Calculated properties

Crystal  System  Theory  Remark  Energy of mixing from Hf3Se5Te and Hf3S5Te as such sheets [meV/atom]
Hf3Se2S3Te  nanosheet  PBE  doubtful: the cell and its end members may not have kept one structure  -0.286